LaSi2 (lanthanum disilicide) in I4_1/amd, randomly distributed La_Si substitutional defects, 6.2 per 100 lattice sites, or 9% of the Si sites / GGA-PBEsol (remark: from only two cells; the lattice partly rebuilt itself on relaxing; a cell changed shape, which a film might not allow) / density of states at the Fermi level 0.54 states/(eV atom)
Al3Ru2 in I4/mmm, freestanding 0.71-nm-thick (001)-oriented thin film, 5 atomic layers, both faces Al-terminated and cut 1.26 Å above the next Ru layer / PBEsol + non-self-consistent spin-orbit coupling on rescaled r2SCAN geometries / density of states at the Fermi level 0.181 states/(eV atom)